Simulation summary

We ran r²SCAN on cubic ZnBa2H6 (Fm-3m) (gap: own, wavelength: 589, thickness: 500) and found that its calculated Kane energy of the transition across the least direct gap is 2.21 eV. When Fr2SnBi2 (Cccm) is calculated with r2SCAN+rVV10, the calculated Kane energy of the transition across the least direct gap is 0.18 eV and the calculated height of the onset of absorption above the band gap is 0.36 eV. We ran r2SCAN+rVV10 on CdP2 (Pna21) and found that its calculated Kane energy of the transition across the least direct gap is 0.07 eV. When rhombohedral GaLuSeS (R3m) is calculated with r²SCAN, the calculated Kane energy of the transition across the least direct gap is 1.18 eV. When rhombohedral Ag3K3As2 (R-3m) is calculated with r²SCAN, the calculated Kane energy of the transition across the least direct gap is 3.75 eV. We ran r2SCAN+rVV10 on K2NiF4-type ZrBa2S4 and found that its calculated Kane energy of the transition across the least direct gap is 0.00 eV. We ran r²SCAN on monoclinic BS2 (boron disulfide) (Cm) and found that its calculated Kane energy of the transition across the least direct gap is 0.01 eV. We ran r²SCAN on monoclinic Ga4Se3S (Pm) and found that its calculated Kane energy of the transition across the least direct gap is 0.82 eV and its calculated height of the onset of absorption above the band gap is 0.68 eV.